Simulation summary

HSE06 on r²SCAN+rVV10 geometries predicts that a free-standing (001) slab of tetragonal (P42/nmc) Hf0.5Zr0.5O2 with 6 cation layers (indexed with a = 3.6 Å, b = 3.6 Å, c = 5.2 Å, alternating Hf/Zr planes, -1.5% in-plane biaxial strain, unpassivated) (remark: not checked against measurements) has a surface energy (mean of both faces, relative to the equally strained crystal) of 1.27 J/m², an energy with respect to strain-free monoclinic bulk (P21/c) of 477.6 meV per cation, a ΔE_bulk of the parent crystal at the same strain vs. the strain-free m-phase (P21/c) of 149.8 meV per cation and an absolute electrostatic potential energy difference between the vacuum regions on either side of the slab of 0.00 eV. PBEsol in Quantum ESPRESSO on r²SCAN+rVV10 geometries predicts that a free-standing (110) slab of polar orthorhombic (Pca21) HfO2 with 10 cation layers (polar c axis, bare surfaces) (remark: not checked against measurements) has a surface energy (mean of both faces) of 1.67 J/m². LDA on r²SCAN+rVV10 geometries gives the 5-cation-layer rutile (P42/mnm) TiO2(101) slab in vacuum (unpassivated) (remark: not checked against measurements) a surface energy (mean of both faces) of 1.41 J/m² and an absolute electrostatic potential energy difference between the vacuum regions on either side of the slab of 0.01 eV. r²SCAN+rVV10 on rescaled PBEsol geometries gives the (2 -1 1)-oriented surface of nickel monoaluminide (space group Pm-3m, no. 221) (unreconstructed, vicinal to Al-ended (100), lowest-energy edge termination in PBEsol at midway chemical potentials, whose least coordinated atom is Al with 6 neighbours, stoichiometric) (remark: not checked against measurements) a surface energy (chemical potentials midway between the pure elements' limits) of 2.35 J/m². LDA on r²SCAN+rVV10 geometries predicts that the 5-cation-layer rutile (P42/mnm) SnO2(101) slab in vacuum (unpassivated) (remark: not checked against measurements) has a surface energy (mean of both faces) of 1.80 J/m², an energy difference ΔE relative to the bulk tetragonal rutile (P42/mnm) phase of 611.4 meV per cation and an absolute electrostatic potential energy difference between the vacuum regions on either side of the slab of 0.00 eV. r²SCAN on r²SCAN+rVV10 geometries gives an isolated GaN(10-10) slab of 6 cation planes built from the P6_3mc wurtzite phase ((2×1) cell, 3 HF(ads)/33 Å² on each side) (remark: not checked against measurements) a surface energy (mean of both faces, relative to the crystal and free HF at 0 K) of -1.06 J/m², an E_rel (refs. bulk P63mc WZ and free HF, 0 K) of -181.6 meV per cation and an integral adsorption energy per HF, starting from the uncovered film (negative for exothermic uptake) of -2.016 eV. r²SCAN+rVV10 gives a free-standing (001) film of 6 cation layers cut from tetragonal (P42/nmc) ZrO2 (indexed on a 3.6 × 3.6 × 5.2 Å cell, with 1 × (3 O replaced by 2 N) on each face per 26 Å² cell) (remark: not checked against measurements; it may have no barrier to the lower form; only metastable) a surface energy (mean of both faces, relative to the crystal and free NH3 and H2O at 0 K) of 5.62 J/m², an excess energy over the bulk monoclinic (P21/c) polymorph and free NH3 and H2O molecules at 0 K of 1570.5 meV per cation, a reaction energy ΔE of the bare slab with NH3, giving off H2O, per 3 O removed and 2 N incorporated (ΔE < 0 favourable) of 6.398 eV, a ΔE above the lowest-energy configuration found for the same film of 161 meV per cation, an absolute electrostatic potential energy difference between the vacuum regions on either side of the slab of 0.01 eV and a shift in bulk-based ionization potential from the bare-slab value (averaged over both surfaces) of -1.98 eV. PBEsol on r²SCAN+rVV10 geometries gives a free-standing (100) film of 8 cation layers cut from rock salt (Fm-3m) MgO (2×2 cell, with 2 × (O replaced by NH) on each face per 35 Å² cell) (remark: not checked against measurements) a surface energy (mean of both faces, relative to the crystal and free NH3 and H2O at 0 K) of 2.50 J/m², an energy relative to the bulk rock salt (Fm-3m) phase and free NH3 and H2O at 0 K of 342.1 meV per cation and a substitution energy relative to the clean slab, per O replaced by NH, with NH3 as reactant and H2O as by-product (negative if exothermic) of 1.642 eV. one-shot HSE06 on r²SCAN+rVV10 orbitals and geometries predicts that a free-standing (100) film of 4 cation layers cut from body-centred tetragonal (P42/mnm) ZnO (indices based on a 5.5 × 5.5 × 3.3 Å unit cell, bare surfaces) (remark: not checked against measurements) has a surface energy (mean of both faces) of 0.67 J/m², a ΔE vs. bulk WZ (P63mc) of 237.4 meV per cation and an energy of the crystal that it was cut from relative to the bulk wurtzite (P63mc) phase of 50.7 meV per cation. one-shot HSE06 on r²SCAN+rVV10 orbitals and geometries gives a free-standing (100) film of 6 cation layers cut from β (C2/m) Ga2O3 (indexed on a 12.2 × 3.0 × 5.8 Å cell, 2×1 cell, with 1 H2O taken up on each face per 35 Å² cell) (remark: the same calculation in r2SCAN+rVV10 missed its lab check) a surface energy (mean of both faces, relative to the crystal and free H2O at 0 K) of 0.32 J/m² and an integral adsorption energy per H2O, starting from the uncovered film (negative for exothermic uptake) of -0.490 eV. optB88-vdW//rev-vdW-DF2 gives the (102) surface of RhSi (space group Pnma) (outer planes as cut: Si/Rh/Si/Rh at depths of 0.0/0.1/0.4/0.9 Å, axes: 5.6 × 3.1 × 6.4 Å) (remark: not checked against measurements) a surface energy of 2.53 J/m². RPBE//rev-vdW-DF2 predicts that the WAl5 (10-12) surface (space group P6_322, no. 182) (outer planes as cut: AlW/Al2/AlW/Al2 at depths of 0.0/0.5/1.0/1.5 Å) (remark: not checked against measurements) has a surface energy (at mid-range chemical potentials) of 2.05 J/m².